Simulation summary

We ran r2SCAN on In3Cu2Y2 [C2/m, No. 12] and found that its absorption cross section per unit volume of a small sphere in water from 400 to 700 nm is 18 μm²/μm³ and its absorption cross section per unit volume of a small sphere in water from 700 to 1350 nm is 4.7 μm²/μm³.

We ran r²SCAN+rVV10 on Cs3Sb2 [C2/c, No. 15] and found that its Sb-5s N(E_F) per eV per Sb atom is 0.002 and its Sb-5p N(E_F) per eV per Sb atom is 1.32.

When Pu2BiNa3Se6 [C2/m, No. 12] is calculated with r²SCAN+rVV10, the volume is 26.4 Å³/atom.

When Cu2Ca4BaN4 [P4/ncc, No. 130] is calculated with r2SCAN, the average Ba Bader charge is 1.32 e, the average Ca Bader charge is 1.42 e, the average Cu Bader charge is 0.06 e and the average N Bader charge is -1.78 e.